DFT results

Pt₂NiAl (I4/mmm) by r²SCAN + spin-orbit coupling → orbital moment of Ni for c-axis magnetisation 0.018 Bohr magnetons, orbital moment μL of Pt for b-axis magnetisation 0.030 Bohr magnetons, orbital moment μL of Ni for b-axis magnetisation 0.038 Bohr magnetons
MnPt₉In₂ (P4/mmm) by r²SCAN + spin-orbit coupling → orbital moment of Mn for c-axis magnetisation 0.029 Bohr magnetons, manganese orbital moment m_orb for S ∥ a 0.031 Bohr magnetons
Nb₂MoMn (Pmma) by r²SCAN + spin-orbit coupling → orbital moment of Mn for c-axis magnetisation 0.015 Bohr magnetons, orbital moment μL of Mn for b-axis magnetisation 0.009 Bohr magnetons
FeRh5Pd2 (I4/mmm) by r²SCAN + spin-orbit coupling → orbital moment of Fe for c-axis magnetisation 0.054 Bohr magnetons, orbital moment of Pd for c-axis magnetisation 0.020 Bohr magnetons, m_orb(Fe) for M ∥ [110] 0.058 Bohr magnetons, m_orb(Pd) for M ∥ [110] 0.017 Bohr magnetons
Fe₂Sc₃B₂N₃ (I4/mmm) by r²SCAN + spin-orbit coupling → orbital moment of Fe for c-axis magnetisation 0.036 Bohr magnetons, iron orbital moment m_orb for S ∥ a 0.022 Bohr magnetons
Ni₅RhZn₄ (P4/mmm) by r²SCAN + spin-orbit coupling → orbital moment of Rh for c-axis magnetisation 0.074 Bohr magnetons, rhodium orbital moment m_orb for S ∥ a 0.072 Bohr magnetons
Na₄MnSbO₆ (P1) by r²SCAN + spin-orbit coupling → Mn orbital moment for magnetization along [−0.78 1 −0.64] -0.022 Bohr magnetons, Mn orbital moment for magnetization along [−0.75 0.47 1] -0.002 Bohr magnetons
Sr₂PdIrO₆ (C2/m) by r²SCAN + spin-orbit coupling → orbital moment μL of Ir for b-axis magnetisation -0.008 Bohr magnetons, Ir orbital moment for magnetization along [1 0 −0.70] 0.004 Bohr magnetons
VCrRu (P4/nmm) by r²SCAN + spin-orbit coupling → orbital moment of Cr for c-axis magnetisation -0.007 Bohr magnetons, orbital moment of Ru for c-axis magnetisation 0.021 Bohr magnetons, chromium orbital moment m_orb for S ∥ a -0.003 Bohr magnetons, ruthenium orbital moment m_orb for S ∥ a 0.020 Bohr magnetons
VCr₂Pt₉ (P4/mmm) by r²SCAN + spin-orbit coupling → orbital moment of V for c-axis magnetisation 0.021 Bohr magnetons, m_orb(V) for M ∥ [110] 0.035 Bohr magnetons, m_orb(Cr) for M ∥ [110] 0.115 Bohr magnetons
Cr₃MnAl₂ (P4mm) by r²SCAN + spin-orbit coupling → orbital moment of Mn for c-axis magnetisation 0.012 Bohr magnetons, manganese orbital moment m_orb for S ∥ a 0.011 Bohr magnetons
Cr₄CoIr₃ (I4/mmm) by r²SCAN + spin-orbit coupling → chromium orbital moment m_orb for S ∥ a 0.035 Bohr magnetons, orbital moment μL of Co for b-axis magnetisation 0.057 Bohr magnetons
Zr₂Co₃Al (P6₃/mmc) by r²SCAN + spin-orbit coupling → orbital moment μL of Zr for b-axis magnetisation -0.008 Bohr magnetons
Sc₃TaFe₈ (R3m) by r²SCAN + spin-orbit coupling → orbital moment of Ta for c-axis magnetisation -0.022 Bohr magnetons, tantalum orbital moment m_orb for S ∥ a -0.031 Bohr magnetons
SrNi₂Rh₃ (P6/mmm) by r²SCAN + spin-orbit coupling → orbital moment of Ni for c-axis magnetisation 0.027 Bohr magnetons, nickel orbital moment m_orb for S ∥ a 0.026 Bohr magnetons
FeNiIr₆ (P4/mmm) by r²SCAN + spin-orbit coupling → nickel orbital moment m_orb for S ∥ a 0.004 Bohr magnetons, orbital moment of Fe for c-axis magnetisation 0.095 Bohr magnetons, orbital moment of Ni for c-axis magnetisation -0.012 Bohr magnetons
HfCo₂Au (P4/mmm) by r²SCAN + spin-orbit coupling → orbital moment of Hf for c-axis magnetisation -0.031 Bohr magnetons, orbital moment of Co for c-axis magnetisation 0.035 Bohr magnetons, orbital moment of Au for c-axis magnetisation -0.007 Bohr magnetons, m_orb(Hf) for M ∥ [110] -0.018 Bohr magnetons, m_orb(Co) for M ∥ [110] 0.031 Bohr magnetons, m_orb(Au) for M ∥ [110] -0.011 Bohr magnetons
MnNi2Pd8 (C2/m) by r²SCAN + spin-orbit coupling → Mn orbital moment for magnetization along [0.12 0 1] 0.016 Bohr magnetons, Ni orbital moment for magnetization along [0.12 0 1] 0.085 Bohr magnetons, orbital moment μL of Mn for b-axis magnetisation 0.016 Bohr magnetons, orbital moment μL of Ni for b-axis magnetisation 0.077 Bohr magnetons
Fe₃NiPt₄ (Pmma) by r²SCAN + spin-orbit coupling → nickel orbital moment m_orb for S ∥ a 0.028 Bohr magnetons, orbital moment of Ni for c-axis magnetisation 0.036 Bohr magnetons
AuCrS₂ (R3m) by r²SCAN + spin-orbit coupling → orbital moment of Cr for c-axis magnetisation -0.017 Bohr magnetons
ZrVCo (Imma) by r²SCAN + spin-orbit coupling → orbital moment of Co for c-axis magnetisation 0.028 Bohr magnetons, cobalt orbital moment m_orb for S ∥ a 0.020 Bohr magnetons
Ag₂MnCl₄ (I4̄2m) by r²SCAN + spin-orbit coupling → manganese orbital moment m_orb for S ∥ a 0.004 Bohr magnetons, m_orb(Mn) for M ∥ [043] 0.004 Bohr magnetons
NbFe₄Si₂ (P4₂/mnm) by r²SCAN + spin-orbit coupling → orbital moment of Nb for c-axis magnetisation 0.012 Bohr magnetons, orbital moment of Fe for c-axis magnetisation 0.057 Bohr magnetons, orbital moment of Si for c-axis magnetisation -0.001 Bohr magnetons, iron orbital moment m_orb for S ∥ a 0.064 Bohr magnetons, silicon orbital moment m_orb for S ∥ a -0.002 Bohr magnetons
CrFeGe₂ (P2₁) by r²SCAN + spin-orbit coupling → orbital moment μL of Cr for b-axis magnetisation 0.003 Bohr magnetons, orbital moment μL of Fe for b-axis magnetisation 0.063 Bohr magnetons, Cr orbital moment for magnetization along [1 0 0.69] 0.003 Bohr magnetons, Fe orbital moment for magnetization along [1 0 0.69] 0.067 Bohr magnetons